Compound  Symmetry  experiment  Method  Result
B6N5As  P-62m  -  rev-vdW-DF2  ρ_calc 2.822 g/cm3; average nearest-neighbour interatomic distance 1.512 Å; lattice constant a 4.622 Å; unit-cell edge length c 6.673 Å; average of the 3 shortest interatomic distances from the As site 1.821 Å
trigonal SiC  P3m1  SiC (6H, 15R and 3C mixture): density = 3.22 g/cm³ (ceramic, hot-pressed, mixed polytypes)  PBEsol  ρ_calc 3.153 g/cm3; average nearest-neighbour interatomic distance 1.792 Å; lattice constant a 2.751 Å; unit-cell edge length c 19.33 Å; average of the 4 shortest interatomic distances from the C site 1.723 Å
LaLuAl2O6  Imm2  -  PBE  ρ_calc 7.243 g/cm3; average nearest-neighbour interatomic distance 1.986 Å; lattice constant a 5.332 Å; lattice parameter b 7.513 Å; unit-cell edge length c 5.310 Å; average of the 5 shortest interatomic distances from the Lu site 2.263 Å
Ta5CrC6  C2/m  -  PBEsol  ρ_calc 13.36 g/cm3; average nearest-neighbour interatomic distance 2.176 Å; lattice constant a 5.393 Å; lattice parameter b 9.347 Å; unit-cell edge length c 5.381 Å; cell angle beta (conventional cell) 109.5 °